Simulation summary

- AgVI3 in R-3: r2SCAN+U+rVV10 site moments (V) 2.70 μB
- RbIn2TiI6 in P1: r2SCAN+U+rVV10 site moments (Ti) 0.99 μB
- Cr3Co2N in P4132: r²SCAN site moments (Co) 1.77 μB, site moments (N) -0.05 μB
- CrCoPt2 in P4/mmm: r²SCAN site moments (Cr) 3.17 μB, site moments (Co) -2.02 μB, site moments (Pt) -0.13 μB
- BiMg2CrO6 in Cmcm: r2SCAN+U site moments (Cr) 0.77 μB
- HgMnF2 in R-3m: r2SCAN+U+rVV10 site moments (Mn) 4.28 μB, site moments (F) 0.08 μB
- Cs2Y2PaS6 in C2/m: r2SCAN+rVV10 site moments (Pa) 0.91 μB
- V3Cr2Fe in P4/mmm: r²SCAN site moments (Cr) 1.67 μB, site moments (Fe) 2.21 μB